crystal  symmetry  functional  result  lab value
orthorhombic lead(II) chromate (PbCrO4)  Pnma  r2SCAN shifted to the HSE06 gap  real part of the refractive index for E ∥ a at 589 nm 2.46; n (E ∥ b, λ = 589 nm) 2.50; real part of the refractive index for E ∥ c at 589 nm 2.35  PbCrO4 (crocoite, P21/c): refractive index 2.36 (at 589 nm), refractive index 2.42 (mean over the principal directions)
orthorhombic Ce3WN6  Cmc2_1  r2SCAN shifted to the HSE06 gap  real part of the refractive index for E ∥ a at 589 nm 3.37; n (E ∥ b, λ = 589 nm) 3.32; real part of the refractive index for E ∥ c at 589 nm 3.41  -
triclinic CuSnF6  P-1  r2SCAN shifted to the HSE06 gap  refractive index at 589 nm in a direction 50° from the a axis 1.46; real part of the refractive index at 589 nm with the electric field 35° off the b axis 1.48; refractive index at 55° from [001] at a wavelength of 589 nm 1.49  -
Ba2FeO4  P21/c  r2SCAN+U shifted to the HSE06 gap  principal refractive index at 589 nm (axis nearly normal to the ab plane) 2.08; n (E ∥ b, λ = 589 nm) 2.22; refractive index at 589 nm in a direction 4° from the a axis 2.34  -
hexagonal KCr3Te3  P6_3/m  r2SCAN shifted to the HSE06 gap  no(589 nm) 2.77; real part of the refractive index for E ∥ c at 589 nm 3.10  -
tetragonal tin(IV) selenide (SnSe2)  I-42d  r2SCAN+rVV10 shifted to the HSE06 gap  no(589 nm) 3.09; real part of the refractive index for E ∥ c at 589 nm 3.16  SnSe2 (P-3m1): refractive index 3.26 (in the basal plane), refractive index 2.88 (along c)
monoclinic SrCa2CdBr8  P2/m  r2SCAN+rVV10 shifted to the HSE06 gap  refractive index at 28° from [001] at a wavelength of 589 nm 1.85; refractive index at 589 nm in a direction 29° from the a axis 1.85; n (E ∥ b, λ = 589 nm) 1.87  -
triclinic C15H10N4O2  P-1  r2SCAN+rVV10 shifted to the HSE06 gap  refractive index at 589 nm in a direction 35° from the a axis 1.70; real part of the refractive index at 589 nm with the electric field 46° off the b axis 1.90; refractive index at 39° from [001] at a wavelength of 589 nm 2.11  -
Na2BiAsTe4  P2/m  r2SCAN+rVV10 shifted to the HSE06 gap  principal refractive index at 589 nm (axis nearly normal to the ab plane) 4.49; n (E ∥ b, λ = 589 nm) 5.76; refractive index at 589 nm in a direction 5° from the a axis 5.74  -
trigonal WMo2Te2Se4  P3m1  r2SCAN+rVV10 shifted to the HSE06 gap  no(589 nm) 4.81; real part of the refractive index for E ∥ c at 589 nm 3.56  -
BaSrSeS  R3m  r2SCAN+rVV10 shifted to the HSE06 gap  no(589 nm) 2.24; real part of the refractive index for E ∥ c at 589 nm 2.25  -
rhombohedral Ba3AgUS6  R-3c  r2SCAN+rVV10 shifted to the HSE06 gap  no(589 nm) 2.51; real part of the refractive index for E ∥ c at 589 nm 2.60  -